First-principles data

ZrAg3KSeS3 (R3m)
functional: MS-PBEl
formation energy from the elements: -0.79 eV/atom

Hf6CO2 (P-31m)
functional: DFT (PBEsol)
B0: 182 GPa

vanadium monoboride (Pnma)
functional: r²SCAN+SOC
electronic density of states near the Fermi level (within about 0.4 eV): 0.277 states/eV per atom

Ga7As5Sb2 (Imm2), neutral Sb_{As} defect (site 3 of 3), relative to the pure elements, supercell of 28 atoms
functional: DFT (r2SCAN)
defect formation enthalpy ΔHf: 0.53 eV

ZrHfAs2S2 (C2)
functional: BEEF-vdW
electronic density of states near the Fermi level (within about 0.4 eV): 0.190 states/eV per atom

AsSeCl, neutral As_{Se} defect in a sheet, simulation box of 36 atoms
functional: HSEsol
calculated largest gap near EF: 1.726 eV
maximum site-projected spin moment: 0.100 μB

YPd3AuB (P-31m), neutral B vacancy, 36-atom cell
functional: r²SCAN+SOC
electronic density of states near the Fermi level (within about 0.4 eV): 0.344 states/eV per atom

PtScGe (Pnma)
functional: hybrid DFT (HSE06)
remark: doubtful: it includes the strain energy of another functional's geometry
formation energy from the elements: -1.24 eV/atom

La2ScPd4Si3 (C222), Ga substituting for Si (5-fold site), 1 in 9
functional: DFT (PBEsol)
electronic density of states near the Fermi level (within about 0.4 eV): 0.649 states/eV per atom

Bi4Y4LaSb (Immm)
functional: MACE-MPA-0 (machine-learned potential)
B0: 51 GPa

K2AcBiSe4 (P2/m), neutral Se interstitial, 32-atom cell
functional: DFT (r2SCAN)
calculated largest gap near EF: 2.010 eV
calculated gap between the highest occupied and lowest unoccupied levels: 2.010 eV

MnK2H6 (Fm-3m), Re_{Mn} defect, 1 out of 4
functional: rVV10
calculated largest gap near EF: 1.298 eV
calculated gap between the highest occupied and lowest unoccupied levels: 0.180 eV

InAgMg2Se4 (Cm)
functional: HISS
calculated Eg (direct): 1.540 eV

PdMn3Nb2 (P6_3/mmc), Li_{Pd} defect, 1 out of 6
functional: DFT (r2SCAN)
unit-cell edge length a: 4.756 Å
c lattice constant: 8.300 Å
mean dopant-site bond length (CN = 12): 2.640 Å
relative change in volume per atom: -0.720 %

Bi2RuZr6 (P31m), Ta_{Zr} defect (13-fold site), 1 out of 18
functional: DFT (PBEsol)
electronic density of states near the Fermi level (within about 0.4 eV): 0.894 states/eV per atom

Y3Te2Se (I4/mmm), (100) surface, 8.4 Å film
functional: DFT-LDA
work function φ: 3.47 eV